r²SCAN run on InPd₃Zr₈ (P4/mmm) finished: zirconium 4d occupation number per atom = 3.0, occupied Zr 4d band center relative to the Fermi level = -1.71 eV, palladium 4d occupation number per atom = 9.2, occupied Pd 4d band center relative to the Fermi level = -3.85 eV, indium 5s occupation number per atom = 1.1, occupied In 5s band center relative to the Fermi level = -6.17 eV
r2SCAN+rVV10 run on Bi₂Zr₃ (Pnma) finished: DOS at the Fermi level (SOC included) = 0.55 per eV per atom